DFT results

francium lutetium selenide (FrLuSe₂) (space group R3̄m), (112̄0) facet, film thickness 4.1 Å by mBEEF (remark: doubtful: it includes the strain energy of another functional's geometry) => surface energy 0.22 J/m2
Fe₃Si (triiron silicide) (space group Fm3̄m), Ru_Si, 1/8 substitution by PET-OMat-S (machine-learned potential) => substitution energy 2.12 eV